Calculated properties

Crystal	Functional	Remark	Result
amorphous Ge7As8Sb12S73 (at.%)	r2SCAN	a learned potential made the glass	ε(0) 9.95
amorphous (ZrO2)0.421(HfO2)0.409(Al2O3)0.17	r2SCAN with HSE06's shift	a learned potential made the glass	calculated optical band gap Eg from the Tauc plot 5.36 eV; n(633 nm) 2.041